Mg2Zn2SSe3 [Pm], on the lattice of Cd2Zn2SSe3; GGA-PBEsol; calculated smallest direct gap 1.600 eV